low-density a-InGaZnO₄ (ρ = 5.24 g/cm³), O atom (neighbours Ga at 1.91 Å (which has 4 O), Zn at 1.92 Å (4 O), Ga at 1.94 Å (4 O), Zn at 2.43 Å (4 O); 2.71 Å from the defect) at an O vacancy (charge +2; the missing O was bonded to 2 In and 2 Zn; nearest metals In at 2.0 Å, Zn at 2.2 Å, Zn at 2.3 Å, Ga at 3.4 Å and Ga at 3.8 Å), broadening of 1 eV, energy axis shifted so the ZnO peak matches experiment
functional: r²SCAN with a full core hole
remark: not checked against measurements; a learned potential made the glass; includes a lasting rearrangement of the glass
X-ray absorption cross-section σ at O K-edge peak 1 of 4: 1.50 Mb
O K-edge XANES peak height (absolute cross section, 2nd of 4 peaks): 0.60 Mb
oxygen K-edge X-ray absorption cross section at peak 3 of 4: 0.58 Mb
cross section at the 4th of 4 maxima in the O K-edge XANES: 0.51 Mb